Simulation summary

DFT (PBE) gives a ThNi2Si2(112) slab (#139) (no spin) a workfunction of 4.06 eV. r2SCAN+rVV10 gives La3InI3 (#221) a magnetic moment of 0.00 μ_B/atom. r2SCAN+rVV10 predicts that YbGa5 (#139) has a V/N of 19.0 Å^3/atom. DFT (r2SCAN) gives zinc metaborate (#7) a magnetic moment of 0.00 μ_B/atom. VASP (PBEsol with hybrid band edges) gives GaN:Mg (30% AlN, [Mg] = 10^15.5 cm⁻³, growth temperature 1000 °C, anion share 1) an acceptor ionization energy of 0.736 eV. HSE (33% exact exchange) defect energies in mass action predicts that CuI:S ([S] = 10^15.1 cm⁻³, growth temperature 350 °C, anion share 0.8) has a log10 p (cm^-3) of 20.27, a log₁₀(compensating charge density/cm⁻³) of 13.75, a log10 of the solubility limit in cm⁻³ of 16.93 and a supersaturation expressed as a chemical potential difference of -0.226 eV. Our DFT code (r2SCAN) predicts that ZnTe doped with arsenic (10^19.86 cm⁻³) and indium (10^18.7 cm⁻³) at a growth temperature of 1000 °C and an anion share of 0.34 has a log10 p (cm^-3) of 19.83, a log₁₀(compensating charge density/cm⁻³) of 17.89, a log10 of the solubility limit in cm⁻³ of 20.39 and a supersaturation expressed as a chemical potential difference of -0.317 eV. DFT (r2SCAN) predicts that a ReAl12(110) slab (#204) has a surface energy per unit area of 1.17 J/m^2.